First-principles data

With MACE-MPA-0 (machine-learned potential), we obtain for Ge incorporated on the Sn sublattice (Ge_Sn) in Cu2HgSnTe4 (space group I-42m) (substituted fraction x = 1/4) a substitution energy of 0.3 eV.

With PBEsol, we obtain for Zr incorporated on the Nb sublattice (Zr_Nb) (3-fold site) in HfNb2WC3 (space group R3m) (substituted fraction x = 1/14) a density of states within about 0.4 eV of the Fermi level of 0.376 states/eV per atom.

Calculations on Ba2SrAlO (space group P4/mmm) with r²SCAN yield a density of states within about 0.4 eV of the Fermi level of 0.642 states/eV per atom.

Calculations on Nb2Mo2CN3 (space group P2/m) with r²SCAN+rVV10 yield a volume of 10 Å³/atom.

With HSE06, we obtain for Bi incorporated on the As sublattice (Bi_As) in CuGa3As2Se2 (space group P-4m2) (substituted fraction x = 1/8) a substitution energy of 1.4 eV.

Calculations on the (11-20) surface plane of PbSnO3 (lead metastannate) (space group R-3) (film 8.2 angstroms in thickness) with PBEsol yield an electron affinity of 3.8 eV.

With HSE06, we obtain for a neutral O interstitial defect (O_i) in Ba2Au3 (space group R-3m) (35 atoms per supercell) a density of states within about 0.4 eV of the Fermi level of 0.424 states/eV per atom.

Calculations on Se incorporated on the P sublattice (Se_P) (next to 4 Al) in In3Al3N4P2 (space group P1) (substituted fraction x = 1/4) with r²SCAN yield a lattice constant a of 3.503 Å, a lattice constant b of 5.891 Å, a lattice constant c of 9.543 Å, a mean distance from the doped site to its 4 nearest neighbours of 2.504 Å and a change in volume per atom of 1.901 %.

Calculations on FeMnCo2Ni8 (space group P-31m) with HSE12s yield a magnetic moment of 1.6 μB/atom.

With HSE06, we obtain for the (100) surface of HfZrAg (space group I4mm) (8.0 Å film) a density of states within about 0.2 eV of the Fermi level of 0.703 states/eV per atom.

With PBEsol+DMFT, we obtain for a neutral P interstitial (P_i) in MnPt5P (space group P4/mmm) (28 atoms per supercell) a largest lasting moment of a d shell in the paramagnet of 4.063 μB and a largest instantaneous moment of a d shell of 4.145 μB.

Calculations on Zr incorporated on the Y sublattice (Zr_Y) in YAgS2 (space group P212121) (25% Zr-doped) with r²SCAN yield a lattice constant a of 3.976 Å, a lattice constant b of 6.623 Å, a lattice constant c of 13.09 Å, a mean distance from the doped site to its 6 nearest neighbours of 2.653 Å and a change in volume per atom of -3.082 %.